Calculated properties

formula	space group	case	method	CBM depth below vacuum [eV]
Sc4YN5	C2/m	(100) facet, slab thickness = 9.4 Å	r²SCAN	2.95